Simulation summary

We ran r2SCAN on Ni₆Cu₅Si (space group Cmmm) and found that its mean Bader charge (Ni) is -0.12 e, its mean Bader charge (Cu) is 0.04 e and its mean Bader charge (Si) is 0.52 e.
When Na₂MnGeSe₄ (space group I4̄) is calculated with r2SCAN+rVV10, the mean Bader charge (Na) is 0.86 e, the mean Bader charge (Mn) is 1.12 e, the mean Bader charge (Ge) is 1.07 e and the mean Bader charge (Se) is -0.98 e.
We ran r2SCAN on Ca₃ScZn₄ (space group P4/mmm) and found that its mean Bader charge (Ca) is 1.28 e, its mean Bader charge (Sc) is 1.43 e and its mean Bader charge (Zn) is -1.32 e.
We ran r2SCAN+rVV10 on Cs3SbS3 (space group P213) and found that its mean Bader charge (Cs) is 0.80 e, its mean Bader charge (Sb) is 1.02 e and its mean Bader charge (S) is -1.14 e.